surface-fluorinated α-Al₂O₃(0001), 15.3 F nm⁻², reaction Al(OiPr)2* + F* + iPrOH(g) → Al(OiPr)3* + HF(g) at a top Al atom (originally bonded to 3 O and 3 F), cell area 1.37 nm²; HSE06-D3(BJ)//r²SCAN+rVV10 (remark: not checked against measurements; a state may be metastable); ligand uptake energy (negative = exothermic) 1.50 eV
clean CoO(100), reaction CoCl2* + CO(g) → CoCl2(CO)* at a top Co atom (originally bonded to 5 O), cell area 1.42 nm²; r²SCAN+rVV10 (remark: not checked against measurements; a state may be metastable; another spin state is close in energy; its electronic state is in doubt); ligand uptake energy (negative = exothermic) -0.92 eV
α-AlF3(01-12) with one added AlF3 unit, reaction Al(CH3CN)* + CH3CN(g) → Al(CH3CN)2* at the added Al atom (originally bonded to 5 F), 1.92 nm² cell; HSE06-D3(BJ)//r²SCAN+rVV10 (remark: not checked against measurements; a state may be metastable); ligand uptake energy (negative = exothermic) -1.62 eV
fivefold site of CrF₃(011̄2), reaction Cr(NMe2)* + F* + HNMe2(g) → Cr(NMe2)2* + HF(g) at a top Cr atom (originally bonded to 5 F), cell area 1.27 nm²; HSE06-D3(BJ)//r²SCAN+rVV10 (remark: not checked against measurements; a ligand is more a radical than an anion; a state may be metastable; another spin state is close in energy; electrons also move or pair; includes a change of distant moments; its electronic state is in doubt); ligand uptake energy (negative = exothermic) 1.76 eV